Calculated properties

Crystal  System  Theory  Remark  Result
(221)[1-10] symmetric tilt grain boundary in C11b MoSi2  -  PBEsol + Landauer transport  the same calculation in r2SCAN missed its lab check on pure metals' clean boundaries; sensitive to the cell, as the crystal has few channels  specific resistance 23.9 fΩ m²; mean electron reflection probability 75.1 %; Landauer conductance per area 0.03145 ×10¹⁵ S/m²
Σ5 (110)/(7-10)[001] asymmetric tilt grain boundary in fcc Ir  -  LAK + Landauer transport  the same calculation in r2SCAN missed its lab check  specific resistance 0.717 fΩ m²; mean electron reflection probability (incident from the (110) grain) 58.6 %; mean electron reflection probability (incident from the (7-10) grain) 59.0 %; Landauer conductance per area 0.8201 ×10¹⁵ S/m²
the Σ7 (111) twist grain boundary in fcc Au  -  PBEsol + SOC + Landauer transport  the same calculation in r2SCAN missed its lab check  specific resistance 0.165 fΩ m²; mean electron reflection probability 12.2 %; Landauer conductance per area 0.7358 ×10¹⁵ S/m²
Σ3 (441)/(225)[1-10] asymmetric tilt grain boundary in fcc Rh  -  r2SCAN + Landauer transport  this method missed its lab check  specific resistance 0.208 fΩ m²; mean electron reflection probability (incident from the (441) grain) 31.9 %; mean electron reflection probability (incident from the (225) grain) 33.2 %; Landauer conductance per area 1.567 ×10¹⁵ S/m²
the fcc Ir(111) / C11b WSi2(110) junction  listed from the bottom up, matched at 3:1 surface cells, strained by up to 2.3%, close-packed rows parallel  LAK + Landauer transport  the same calculation in r2SCAN missed its lab check on sharp joins of pure metals; an idealized interface; sensitive to the cell, as the crystal has few channels  specific resistance 11.7 fΩ m²; mean electron reflection probability (incident from the lower Ir) 96.7 %; mean electron reflection probability (incident from the upper WSi2) 51.1 %; Landauer conductance per area 0.06326 ×10¹⁵ S/m²
asymmetric 46.8° grain boundary (1 -12 8)/(14 -3 2) (Σ19) in L12 Al3Sc  -  LAK + Landauer transport  the same calculation in r2SCAN missed its lab check on pure metals' clean boundaries  specific resistance 1.73 fΩ m²; mean electron reflection probability (incident from the (1 -12 8) grain) 49.7 %; mean electron reflection probability (incident from the (14 -3 2) grain) 50.1 %; Landauer conductance per area 0.2887 ×10¹⁵ S/m²
MnP-type NiSi(010) / Si-terminated fluorite NiSi2(111) junction  listed from the bottom up, matched at 4:9 surface cells, strained by up to 1.7%, each crystal's close-packed rows turned from the last one's by 13°  r2SCAN + Landauer transport  this method missed its lab check on sharp joins of pure metals; an idealized interface  specific resistance 3.33 fΩ m²; mean electron reflection probability 65.0 %; Landauer conductance per area 0.1953 ×10¹⁵ S/m²
the (32-51) twin boundary in hcp Ru  -  r2SCAN + Landauer transport  this method missed its lab check  specific resistance 0.517 fΩ m²; mean electron reflection probability 43.6 %; Landauer conductance per area 0.8435 ×10¹⁵ S/m²
Σ37 (743)[-111] symmetric tilt grain boundary in bcc Ta  -  PBEsol + SOC + Landauer transport  the same calculation in r2SCAN missed its lab check; may include another fault beside the boundary; may depend on the cell's size; the boundary changed form in its last relaxation  specific resistance 0.557 fΩ m²; mean electron reflection probability 49.5 %; Landauer conductance per area 0.8901 ×10¹⁵ S/m²
Σ13 (510)[001] symmetric tilt grain boundary in fluorite NiSi2  -  r2SCAN + Landauer transport  this method missed its lab check on pure metals' clean boundaries; a lower structure may exist; may not be converged  specific resistance 3.75 fΩ m²; mean electron reflection probability 66.0 %; Landauer conductance per area 0.1758 ×10¹⁵ S/m²
bcc Mo(110) / 4 atomic planes of bcc Ta(110) / bcc W(110) junction  listed from the bottom up, strained by up to 2.7%, close-packed rows parallel  PBEsol + Landauer transport  the same calculation in r2SCAN missed its lab check on sharp joins of pure metals; an idealized interface  specific resistance 1.25 fΩ m²; mean electron reflection probability (incident from the lower Mo) 61.9 %; mean electron reflection probability (incident from the upper W) 49.4 %; Landauer conductance per area 0.4448 ×10¹⁵ S/m²
the fcc Cu(111) / 3 atomic planes of Ta-terminated rock-salt TaN(111) / fcc Cu(111) junction  listed from the bottom up, matched at 13:9:13 surface cells, strained by up to 1.5%, each crystal's close-packed rows turned from the last one's by 14° then 14°, the two leads twinned  PBEsol + Landauer transport  the same calculation in r2SCAN missed its lab check on sharp joins of pure metals; an idealized interface  specific resistance 1.00 fΩ m²; mean electron reflection probability 52.7 %; Landauer conductance per area 0.5259 ×10¹⁵ S/m²
hcp-Zr (31-43) twin GB  -  LAK + Landauer transport  the same calculation in r2SCAN missed its lab check; may depend on the cell's size  specific resistance 3.68 fΩ m²; mean electron reflection probability 64.2 %; Landauer conductance per area 0.1742 ×10¹⁵ S/m²
Ir/TiN/Ir trilayer of fcc Ir(111) and rock-salt TiN(001), the TiN being 2 atomic planes thick  listed from the bottom up, matched at 16:11:16 surface cells, strained by up to 2.4%, each crystal's close-packed rows turned from the last one's by 4° then 4°, the two leads twinned  PBEsol + Landauer transport  the same calculation in r2SCAN missed its lab check on sharp joins of pure metals; an idealized interface  specific resistance 2.12 fΩ m²; mean electron reflection probability 80.4 %; Landauer conductance per area 0.3787 ×10¹⁵ S/m²
FCC Cu(111)–HCP Ru(0001) contact  listed from the bottom up, coherent, strained by up to 3.5%, close-packed rows parallel  PBEsol + Landauer transport  the same calculation in r2SCAN missed its lab check; an idealized interface  specific resistance 1.13 fΩ m²; mean electron reflection probability (incident from the lower Cu) 51.8 %; mean electron reflection probability (incident from the upper Ru) 69.0 %; Landauer conductance per area 0.5330 ×10¹⁵ S/m²
hcp-Ti (31-43) twin GB  -  PBEsol + Landauer transport  the same calculation in r2SCAN missed its lab check; may depend on the cell's size; its magnetic state is unsure  specific resistance 2.75 fΩ m²; mean electron reflection probability 63.8 %; Landauer conductance per area 0.2315 ×10¹⁵ S/m²
sigma-3 [1-10] tilt boundary joining the (441) plane of one bcc W grain to the (225) plane of the other  -  LAK + Landauer transport  the same calculation in r2SCAN missed its lab check  specific resistance 1.81 fΩ m²; mean electron reflection probability (incident from the (441) grain) 55.7 %; mean electron reflection probability (incident from the (225) grain) 57.7 %; Landauer conductance per area 0.3136 ×10¹⁵ S/m²
Pd3Si-terminated Fe2P-type Pd2Si(0001) / 4 atomic planes of hcp Ru(0001) / Pd3Si-terminated Fe2P-type Pd2Si(0001) junction  listed from the bottom up, matched at 3:19:3 surface cells, strained by up to 3.3%, each crystal's close-packed rows turned from the last one's by 3° then 3°, the two leads aligned  r2SCAN + Landauer transport  this method missed its lab check on sharp joins of pure metals; an idealized interface; may not be converged; a lower structure may exist  specific resistance 3.74 fΩ m²; mean electron reflection probability 64.9 %; Landauer conductance per area 0.1734 ×10¹⁵ S/m²
hcp Ru(0001)/CsCl-type RuAl(110) interface  listed from the bottom up, matched at 10:5 surface cells, strained by up to 2.5%, close-packed rows parallel  r2SCAN + Landauer transport  this method missed its lab check on sharp joins of pure metals; an idealized interface; it has moments that may be an artifact  specific resistance 1.15 fΩ m²; mean electron reflection probability (incident from the lower Ru) 67.2 %; mean electron reflection probability (incident from the upper RuAl) 59.3 %; Landauer conductance per area 0.5515 ×10¹⁵ S/m²
the bcc Mo(110) / 7.1 Cl atoms per nm² / bcc W(110) junction  listed from the bottom up, strained by up to 0.3%, close-packed rows parallel  r2SCAN + Landauer transport  this method missed its lab check on sharp joins of pure metals; an idealized interface; a lower structure may exist  specific resistance 1.90 fΩ m²; mean electron reflection probability (incident from the lower Mo) 70.7 %; mean electron reflection probability (incident from the upper W) 58.0 %; Landauer conductance per area 0.3385 ×10¹⁵ S/m²
Σ27 (552)[1-10] symmetric tilt grain boundary in CsCl-type NiAl  -  r2SCAN + Landauer transport  this method missed its lab check on pure metals' clean boundaries  specific resistance 1.01 fΩ m²; mean electron reflection probability 51.6 %; Landauer conductance per area 0.5096 ×10¹⁵ S/m²
a fault with a vector of about [0.44 -0.38 0.5], which began as the Al-rich antiphase boundary on (2 1 0) with displacement vector 1/2[1 -1 1] in CsCl-type OsAl  -  LAK + Landauer transport  the same calculation in r2SCAN missed its lab check on pure metals' clean boundaries; it slid to another displacement vector as it relaxed  specific resistance 2.19 fΩ m²; mean electron reflection probability 74.4 %; Landauer conductance per area 0.3397 ×10¹⁵ S/m²
Ti-terminated C49 TiSi2(010) / 4 atomic planes of hcp Ru(0001) / Ti-terminated C49 TiSi2(010) junction  listed from the bottom up, matched at 6:12:6 surface cells, strained by up to 2.4%, each crystal's close-packed rows turned from the last one's by 13° then 13°  PBEsol + Landauer transport  the same calculation in r2SCAN missed its lab check on sharp joins of pure metals; an idealized interface  specific resistance 10.7 fΩ m²; mean electron reflection probability 71.0 %; Landauer conductance per area 0.06621 ×10¹⁵ S/m²
(110)-oriented all-bcc W/Ta/W sandwich with a spacer of 4 Ta monolayers  listed from the bottom up, strained by up to 2.7%, close-packed rows parallel  PBEsol + Landauer transport  the same calculation in r2SCAN missed its lab check on sharp joins of pure metals; an idealized interface  specific resistance 1.13 fΩ m²; mean electron reflection probability 49.8 %; Landauer conductance per area 0.4399 ×10¹⁵ S/m²